Computed values

When Lu$_2$IClBr$_4$ (space group No. 1) (lattice fixed to that of In$_2$IClBr$_4$) is calculated with PET-OMat-S+D3(BJ) (machine-learned potential), the lowest optical phonon at the zone centre (negative if imaginary) is 43.60 cm⁻¹.
We ran HISS+SOC on HfTi2N2 (space group Immm) and found that its theoretical band gap is 0.0 eV.
We ran PET-OMat-S+D3(BJ) (machine-learned potential) on LiBS$_2$ (lithium metathioborate) (space group No. 122) and found that its energy of formation is -0.9 eV per atom.
We ran WC on RbKZn$_2$Sb$_2$ (space group No. 164) and found that its volume is 32 Å³ per atom.